{"compound": "monoclinic HfO2", "system": "La at the Hf position next to H in an interstitial position, charge -1, spin 1/2, about C1 symmetry, nucleus: Hf with 7 O at 2.04 to 2.24 Å, 5.64 Å from the atom with the most spin", "method": "r²SCAN on HSE06 geometries", "remark": "hardly checked against measurements for such a metal; this charge is never the stable one; the orbital term is left out, and may be large; the isotropic part lacks core polarization", "isotropic ¹⁷⁷Hf hyperfine coupling a [MHz]": 12.8, "axial ¹⁷⁷Hf hyperfine coupling b (A∥ = a + 2b) [MHz]": -0.38}
{"compound": "gas-phase dissociation AlCl(OtBu)⁻ → AlCl⁻ + OtBu", "method": "ωB97M-V//ωB97X-D3(BJ)", "remark": "not checked against measurements", "dissociation energy at 0 K [eV]": 4.74}
{"compound": "flat, adsorbate-free fcc Ir(310) surface", "system": "primitive surface cell", "method": "PBEsol + spin-orbit coupling + Boltzmann transport", "remark": "the same calculation in r2SCAN missed its lab check", "diffuseness 1 - p of electron scattering (share of drift momentum lost, 0 if specular)": 0.799, "added resistivity times thickness per surface of a thick film (averaged over current directions) [μΩ cm nm]": 6.21, "added resistivity times thickness per surface of a thick film (current along [001]) [μΩ cm nm]": 6.08, "added resistivity times thickness per surface of a thick film (current along [1-30]) [μΩ cm nm]": 6.34, "diffuseness 1 - p of electron scattering (share of drift momentum lost, 0 if specular) (before relaxation)": 0.786, "added resistivity times thickness per surface of a thick film (if it were fully diffuse) [μΩ cm nm]": 7.78}
{"compound": "bare Ru(0001)", "system": "(diisopropylamino)silane adsorbed on a full inhibitor layer of aniline (bound by aniline → C6H6N* + ½ H2; 1.9 per nm²), less one molecule per cell,, 1.57 nm² cell", "method": "transition-state theory on r²SCAN+rVV10", "remark": "not checked against measurements; with estimated vibrations", "Arrhenius activation energy of molecular desorption (250 °C) [eV]": 3.86, "log10 of the prefactor of molecular desorption in s⁻¹ (250 °C)": 18.0, "log10 of the rate constant of molecular desorption in s⁻¹ (150 °C)": -28.0, "log10 of the rate constant of molecular desorption in s⁻¹ (250 °C)": -19.2, "log10 of the rate constant of molecular desorption in s⁻¹ (350 °C)": -13.2}
{"compound": "amorphous In-Ga-Zn oxide (In:Ga:Zn = 4:2:3)", "system": "Zn atom (bonded to 5 O; 2.22 Å from the defect) at interstitial H (charge -1; as a hydroxyl; nearest metals Ga at 2.2 Å, Zn at 2.2 Å, Ga at 2.5 Å, Zn at 2.6 Å and In at 3.1 Å)", "method": "DFT-r2SCAN", "remark": "such values missed their lab check; a learned potential made the glass; metals trap two of the electrons, and in HSE06 such forms are almost never as stable as charge +1; includes a lasting rearrangement of the glass", "quadrupole coupling C_Q of ⁶⁷Zn [MHz]": 26.4, "field-gradient asymmetry η": 0.85}
{"compound": "substitutional N on the Si site with added H near the Al2O3/Si(001) interface", "system": "3.5 Å into the Si from interface 1, the upper (001) face of Si against Al2O3", "method": "TASK", "remark": "one site in one model; one charge is only metastable; the same calculation in HSE06 missed its lab check", "transition level above valence band of Si (-1/-2) [eV]": 1.02}
{"compound": "aqueous-phase conversion of [Bi(H2O)8]³⁺ to [Bi(H2PO4)(OH)(H2O)4]⁺ by uptake of HPO4²⁻ and loss of 3 H2O", "system": "ligand, in any protonation state: phosphate", "method": "r²SCAN-D4/SMD//B3LYP-D4 with 12 explicit outer waters", "remark": "the same calculation in ωB97M-V/SMD missed its lab check; the method's mean absolute error on like measurements is 1.9 log units", "log10 of the binding constant at 25 °C": 4.0}
{"compound": "Y-substituted InGaZnO4 (R3m, 25% of the Zn sublattice, 3.1×10²¹ cm⁻³)", "system": "crystal with Ga and Zn in separate layers, periodic array of neutral dopants, at the undoped r2SCAN lattice, no spin-orbit coupling", "method": "TASK on r²SCAN geometries", "remark": "the same calculation in HSE06 missed its lab check", "optical effective mass of the electrons [m_e]": 0.649, "unscreened plasma energy [eV]": 2.55}
{"compound": "gas-phase reaction Ga(OEt)3 + H2O → Ga(OH)(OEt)2 + EtOH", "method": "CCSD(T)//PBE0-D3(BJ)", "remark": "not checked against measurements", "reaction enthalpy at 298 K [kJ/mol]": 3.0}
{"compound": "a-In–Ga–Zn–O with cation ratio In:Ga:Zn = 5:1:6", "system": "O vacancy holding two H (charge +1; as one H on metal and a hydroxyl; the missing O was bonded to 2 In and 1 Ga; nearest metals Ga at 1.9 Å, In at 2.4 Å, In at 2.5 Å, Zn at 3.2 Å and Zn at 3.7 Å)", "method": "DFT-r2SCAN", "remark": "not checked against measurements; a learned potential made the glass; this form is never the stable one in HSE06", "standard deviation of the whole ESR pattern from In, Ga and H hyperfine splittings [mT]": 664.6, "standard deviation of the whole ESR pattern from In, Ga and H hyperfine splittings (without the nucleus that adds most) [mT]": 16.4, "participation ratio of the spin (as a share of a cell of about 160 atoms)": 0.026}
{"compound": "cubic Cu2O", "space_group": "Pn-3m", "system": "Ge at the Cu position, with the pure elements as reservoirs", "method": "DFT-HSE06", "remark": "not checked against measurements", "formation energy with Fermi level in mid gap [eV]": 1.43, "most stable charge with Fermi level in mid gap [e]": 1, "formation energy with Fermi level at valence band top (charge +1) [eV]": 0.41, "formation energy with Fermi level at valence band top (charge -1) [eV]": 3.22}
{"compound": "clean (010) face of orthorhombic NiSi (Pnma, shortest axis b)", "system": "Cl atom (in Cl4Si2; bonded to Si, and to Si of the surface) of reacted Si2Cl6 (split into Cl4Si2 (on Ni and Si) and 2 × Cl (on Si)), coverage 0.89 per nm²", "method": "r²SCAN ΔSCF on r²SCAN+rVV10 geometries", "remark": "not checked against measurements; the thin slab distorts; the surface is metastable, as it has a lower form; other products may be lower", "core-level Cl 2p3/2 binding-energy shift (relative to Cl bonded to Si in gaseous Si2Cl6, after adding the adsorbate-free surface's work function) [eV]": -2.22, "initial-state part of the Cl 2p3/2 shift (relative to Cl bonded to Si in gaseous Si2Cl6, after adding the adsorbate-free surface's work function) [eV]": 0.53, "final-state (screening) part of the Cl 2p3/2 shift (relative to Cl bonded to Si in gaseous Si2Cl6, after adding the adsorbate-free surface's work function) [eV]": -2.75}
{"compound": "Zn-Ti co-doped wurtzite GaN with 4.17% Zn and 4.17% Ti on the cation sites", "system": "stress-free, one quasi-random Ga44Zn2Ti2N48 cell, uniform polarization reversal through the layered hexagonal structure", "method": "DFT-r2SCAN", "remark": "the same calculation in r2SCAN+rVV10 missed its lab check; real films switch at far lower fields", "intrinsic coercive field from the path's steepest slope (forward) [MV/cm]": 36.4, "intrinsic coercive field from the path's steepest slope (backward) [MV/cm]": 35.8}
{"compound": "a-Ta2O5 with a surface OH coverage of 4.7 per nm²", "system": "reaction O-H* + MoO2Cl2 → O-MoOCl2(OH)* at a full inhibitor layer of ethanol (bound by EtOH + OH* → C2H5O* + H2O; 4.7 per nm²), less one molecule per cell,, 1.27 nm² cell", "method": "optB88-vdW//r²SCAN+rVV10", "remark": "not checked against measurements; one patch of a glass that a learned potential made; the slab has a lower form", "transition-state energy (relative to the separated reactants) [eV]": -0.54, "activation barrier (from the adsorbed state) [eV]": 0.62, "shift of the transition-state energy by the inhibitor (inhibited less uninhibited surface, each at its best site) [eV]": 1.00, "reaction energy (from the separated reactants to the adsorbed products) [eV]": -0.73}
{"compound": "Al3Ti thermal ALD with alternating TiI4 and Al(CH3)3 pulses, TiI4 first, on Al-terminated Al3Ti(110)", "system": "doses: 10 Pa for 2 s then 100 Pa for 10 s, with 5 s purges", "method": "a mean-field microkinetic model on RPBE//rev-vdW-DF2 (worse than guessing on published processes)", "remark": "this model missed its lab check; saturation is unsure, as dense layers rebuild the surface; no growth of Al3Ti, with solid TiC favoured; that may be false, as this functional puts deposition too far uphill; not yet steady", "net Al growth per cycle (100 °C) [atoms/nm²]": -0.053, "net Ti growth per cycle (100 °C) [atoms/nm²]": -0.018}
{"compound": "otherwise bare GaN(10-10)", "system": "reaction In(CH3)3(g) + NH2* → NH(In(CH3)2)* + CH4(g) (exchange with a surface group; the two bonds swap partners) at a surface Ga atom, a neighbouring N bears H, 1.32 nm² cell", "method": "transition-state theory on r²SCAN+rVV10", "remark": "not checked against measurements; a lower path may exist; other bonds change too", "log10 of the rate of crossing the barrier in s⁻¹ (from the gas at 1 Torr, per free site, 700 °C)": -0.9, "log10 of the rate of crossing the barrier in s⁻¹ (from the gas at 1 Torr, per free site, 900 °C)": -0.8, "log10 of the rate of crossing the barrier in s⁻¹ (from the gas at 1 Torr, per free site, 1100 °C)": -0.8}